At the LDA level, rhombohedral InBiTe2 (space group R3m) (remark: doubtful: it includes the strain energy of another functional's geometry) shows an enthalpy of formation of -0.14 eV atom⁻¹.
At the r2SCAN level, tetragonal AgHg2BTe4 (space group I-4) shows an enthalpy of formation of -0.02 eV atom⁻¹.
At the SOGGA level, cubic BaCuIn3 (space group Pm-3m) shows an enthalpy of formation of -0.15 eV atom⁻¹.
At the r²SCAN+D3(BJ) level, trigonal ordered SbSeBr0.75Cl0.25 (space group P3m1) shows an enthalpy of formation of -0.56 eV atom⁻¹.
According to PBEsol, monoclinic KHCl2 (space group C2/c) has an enthalpy of formation of -1.30 eV atom⁻¹.
According to MS0, trigonal ordered PbSi0.5Ge1.5 (space group P3m1) has an enthalpy of formation of 0.29 eV atom⁻¹.
At the PBEsol level, FePbF6 (space group Fm-3m) shows an enthalpy of formation of -2.11 eV atom⁻¹.
At the MACE-MPA-0 (machine-learned potential) level, monoclinic Ag2Al2SO3 (space group Pc) shows an enthalpy of formation of -1.72 eV atom⁻¹.
At the HSE06 level, monoclinic BaZrAsPO8 (space group Cm) shows an enthalpy of formation of -2.64 eV atom⁻¹.
According to HSE06, tetragonal LaScGa2 (space group P4/mmm) has an enthalpy of formation of -0.64 eV atom⁻¹.
At the BLYP+D3(BJ) level, In2Al3P5 (space group Imm2) (remark: doubtful: it includes the strain energy of another functional's geometry) shows an enthalpy of formation of -0.57 eV atom⁻¹.
According to HSE06, rhombohedral ordered CaHg0.5Zn0.5Te2 (space group R3m) has an enthalpy of formation of -0.96 eV atom⁻¹.
According to vdW-DF2, cubic IrRu (space group Pm-3m) (remark: doubtful) has an enthalpy of formation of 0.49 eV atom⁻¹.
According to HSE06, tetragonal K2PI5 (space group I4mm) (remark: doubtful: it includes the strain energy of another functional's geometry) has an enthalpy of formation of -0.86 eV atom⁻¹.
At the PET-OMat-S (machine-learned potential) level, tetragonal WCoAl5 (space group P4/mmm) shows an enthalpy of formation of -0.18 eV atom⁻¹.
According to WC, orthorhombic Ti4Ru3Al (space group Pmmm) (remark: doubtful: it includes the strain energy of another functional's geometry) has an enthalpy of formation of -0.62 eV atom⁻¹.